compound  system  method  remark  distance from F to the nearest host atom [Å]  coordination number of F
an extra F atom in amorphous Ir45Ta55  mean over cells, at the highest saddle of the easiest endless path  r²SCAN  a learned potential made the glass  2.04  3.7